DFT results

HSE06+D3 predicts that BeSe (beryllium selenide) [P-3m1] has a theoretical min. direct gap of 5.242 eV and a hole effective mass (harmonic mean over directions) of 0.457 m₀. In the lab, BeSe (zincblende, F-43m) shows a smallest direct gap of 5.5 eV (direct gap at zone centre).

PBEsol predicts that CoNi3Pd2 [P3m1] has a net magnetic moment μ of 0.69 μB/atom.